Relaxed structures from a DFT study of the reaction N2H4* → NH2NH* + H* on Ir(111) precovered with 3.1 acac per nm²

They can include metastable forms and reference structures, such as a clean host or a free molecule. Learned potentials proposed many of the starting structures, and made any amorphous part.

A slab (C25H35Ir150O10), relaxed in rev-vdW-DF2 with the first 100 atoms held:
220
Lattice="13.643 0 0 -6.8215 11.8152 0 0 0 30" pbc="T T F"
Ir 1.364 0.788 6
Ir 4.093 0.788 6
Ir 6.821 0.788 6
Ir 9.55 0.788 6
Ir 12.279 0.788 6
Ir 0 3.151 6
Ir 2.729 3.151 6
Ir 5.457 3.151 6
Ir 8.186 3.151 6
Ir 10.914 3.151 6
Ir -1.364 5.514 6
Ir 1.364 5.514 6
Ir 4.093 5.514 6
Ir 6.822 5.514 6
Ir 9.55 5.514 6
Ir -2.729 7.877 6
Ir 0 7.877 6
Ir 2.729 7.877 6
Ir 5.457 7.877 6
Ir 8.186 7.877 6
Ir -4.093 10.24 6
Ir -1.364 10.24 6
Ir 1.364 10.24 6
Ir 4.093 10.24 6
Ir 6.822 10.24 6
Ir 0 0 8.228
Ir 2.729 0 8.228
Ir 5.457 0 8.228
Ir 8.186 0 8.228
Ir 10.914 0 8.228
Ir -1.364 2.363 8.228
Ir 1.364 2.363 8.228
Ir 4.093 2.363 8.228
Ir 6.822 2.363 8.228
Ir 9.55 2.363 8.228
Ir -2.729 4.726 8.228
Ir 0 4.726 8.228
Ir 2.729 4.726 8.228
Ir 5.457 4.726 8.228
Ir 8.186 4.726 8.228
Ir -4.093 7.089 8.228
Ir -1.364 7.089 8.228
Ir 1.364 7.089 8.228
Ir 4.093 7.089 8.228
Ir 6.821 7.089 8.228
Ir -5.457 9.452 8.228
Ir -2.729 9.452 8.228
Ir 0 9.452 8.228
Ir 2.729 9.452 8.228
Ir 5.457 9.452 8.228
Ir 0 1.575 10.456
Ir 2.729 1.575 10.456
Ir 5.457 1.575 10.456
Ir 8.186 1.575 10.456
Ir 10.914 1.575 10.456
Ir -1.364 3.938 10.456
Ir 1.364 3.938 10.456
Ir 4.093 3.938 10.456
Ir 6.822 3.938 10.456
Ir 9.55 3.938 10.456
Ir -2.729 6.301 10.456
Ir 0 6.301 10.456
Ir 2.729 6.301 10.456
Ir 5.457 6.301 10.456
Ir 8.186 6.301 10.456
Ir -4.093 8.665 10.456
Ir -1.364 8.665 10.456
Ir 1.364 8.665 10.456
Ir 4.093 8.665 10.456
Ir 6.821 8.665 10.456
Ir -5.457 11.027 10.456
Ir -2.729 11.027 10.456
Ir 0 11.027 10.456
Ir 2.729 11.027 10.456
Ir 5.457 11.027 10.456
Ir 1.364 0.788 12.684
Ir 4.093 0.788 12.684
Ir 6.821 0.788 12.684
Ir 9.55 0.788 12.684
Ir 12.279 0.788 12.684
Ir 0 3.151 12.684
Ir 2.729 3.151 12.684
Ir 5.457 3.151 12.684
Ir 8.186 3.151 12.684
Ir 10.914 3.151 12.684
Ir -1.364 5.514 12.684
Ir 1.364 5.514 12.684
Ir 4.093 5.514 12.684
Ir 6.822 5.514 12.684
Ir 9.55 5.514 12.684
Ir -2.729 7.877 12.684
Ir 0 7.877 12.684
Ir 2.729 7.877 12.684
Ir 5.457 7.877 12.684
Ir 8.186 7.877 12.684
Ir -4.093 10.24 12.684
Ir -1.364 10.24 12.684
Ir 1.364 10.24 12.684
Ir 4.093 10.24 12.684
Ir 6.822 10.24 12.684
Ir 2.73 0.004 14.905
Ir 8.191 0.007 14.899
Ir 10.915 0.011 14.937
Ir 1.386 2.345 14.881
Ir 4.101 2.35 14.904
Ir 6.825 2.356 14.931
Ir 9.555 2.376 14.93
Ir 12.275 2.361 14.935
Ir -0.006 4.725 14.89
Ir 2.743 4.711 14.892
Ir 5.446 4.724 14.941
Ir 8.162 4.708 14.925
Ir 10.913 4.725 14.9
Ir -1.358 7.075 14.9
Ir 1.351 7.083 14.918
Ir 4.088 7.095 14.896
Ir 6.802 7.095 14.911
Ir 9.548 7.084 14.883
Ir -5.458 9.462 14.914
Ir -2.723 9.454 14.874
Ir 0.025 9.461 14.942
Ir 2.738 9.459 14.945
Ir 5.461 9.453 14.931
Ir -6.813 11.814 14.916
Ir -1.348 11.801 14.926
Ir 1.351 3.915 17.026
Ir 8.157 6.321 17.042
Ir -4.048 8.649 17.047
Ir 0.056 1.601 17.062
Ir 5.462 1.553 17.094
Ir 8.202 1.593 17.121
Ir 10.949 1.579 17.119
Ir -1.337 3.938 17.138
Ir 4.041 3.967 17.081
Ir 6.788 3.955 17.134
Ir 9.506 3.978 17.09
Ir -0.033 6.308 17.101
Ir 2.705 6.279 17.064
Ir 1.364 8.634 17.11
Ir -1.406 8.655 17.067
Ir 4.127 8.71 17.1
Ir 6.849 8.662 17.114
Ir -2.747 10.999 17.059
Ir -0.027 10.986 17.147
Ir 5.454 11.042 17.102
Ir -2.768 6.302 17.17
Ir 5.403 6.347 17.224
Ir -5.442 11.044 17.198
Ir 2.675 11.044 17.176
Ir 2.767 1.582 17.265
O 9.625 4.545 19.041
C 5.119 1.765 19.144
O 3.666 3.635 19.057
C -2.903 5.374 19.101
C 3.024 6.465 19.11
O 4.441 8.366 19.075
O 0.514 10.947 19.094
C 1.812 11.419 19.138
C 8.517 1.169 19.162
O 10.828 1.72 19.222
C 3.643 2.247 19.165
O 6.611 3.701 19.241
C -1.675 4.445 19.192
O 0.085 6.052 19.221
C 4.481 6.986 19.158
O 1.485 8.343 19.193
O 7.256 8.594 19.221
O 5.541 11.197 19.188
C -5.708 10.913 19.31
H 2.96 5.482 19.595
H 5.228 0.795 19.66
H -1.943 3.527 19.724
C -0.443 4.994 19.691
H 7.622 1.396 19.758
C 9.695 1.752 19.779
C 5.961 2.801 19.822
C 2.112 7.432 19.776
C 7.904 9.5 19.793
H -4.907 11.429 19.844
C 6.617 11.418 19.796
H -3.992 6.93 20.075
H 2.924 9.81 20.095
H 1.759 1.946 20.182
C -3.056 6.38 20.227
H 6.375 6.682 20.182
H -2.219 7.093 20.247
C 5.308 6.477 20.326
C 2.594 10.828 20.305
C 2.833 1.844 20.385
H 5.157 5.397 20.436
H 3.499 11.412 20.507
H 3.061 0.813 20.687
H 1.333 4.41 20.761
C 0.241 4.359 20.869
H -3.95 9.263 20.918
H 12.701 1.164 21.043
H -0.073 3.314 20.984
H 9.1 3.28 21.097
C -5.039 9.185 21.083
C 13.299 0.247 21.15
C 9.616 2.308 21.168
H 3.084 2.508 21.234
H -3.111 5.85 21.2
H 1.945 10.827 21.201
C 5.981 2.837 21.327
H 4.975 6.985 21.253
C 2.019 7.433 21.276
H 8.363 8.172 21.426
H 0.621 0.476 21.616
H 10.617 2.472 21.589
H 1.062 7.865 21.598
H 6.067 1.823 21.745
H 5.022 3.256 21.677
H 6.792 3.479 21.69
H 2.157 6.427 21.691
H 2.833 8.072 21.66
H 9.03 1.646 21.823
H -0.049 4.906 21.784
H 5.908 11.383 21.809
H -5.303 9.92 21.859
